Formula, Symmetry, Case, Method, Remark, Result
(010) MnFe2Co2 surface, Imm2, 6.9 Å slab, PBEsol, doubtful, mean nearest-neighbour (NN) spacing 2.412 Å; film thickness t from the outermost nuclear positions 5.417 Å; minimum atomic pair distance r_min 2.383 Å
(001) CoCu2 surface, I4/mmm, 5.5 Å slab, PBE, doubtful: it includes the strain energy of another functional's geometry, specific surface energy 1.53 J/m²
Al2Ga2PSb3, Amm2, -, r2SCAN, doubtful: it includes the strain energy of another functional's geometry, formation energy -0.27 eV atom⁻¹
(11-20) ZnSiN2 surface, P3m1, 7.6 Å slab, PBEsol, -, ionization energy 5.25 eV
VCoSi, F-43m, -, r2SCAN, -, formation energy -0.54 eV atom⁻¹
(11-20) BaSrGa3Al surface, P3m1, 4.4 Å slab, PBEsol, -, WF 2.97 eV
In2PBr, Pmn2_1, "two-dimensional (2D) nanosheet, 2-layer-thick film", PBE+D3(BJ), -, mean nearest-neighbour (NN) spacing 2.664 Å; thickness d from the bottommost to the topmost atom 20.59 Å; average interlayer spacing 11.10 Å
SnSiC2, P3m1, "neutral tin vacancy (site 1 of 3), calculated in a cell of 36 atoms", r2SCAN, "doubtful: the moment doesn't fit the electron count, so bands are partly filled on this k-mesh", total spin moment ms of the cell 3 Bohr magnetons; largest single-site spin moment (m_max) 0.380 Bohr magnetons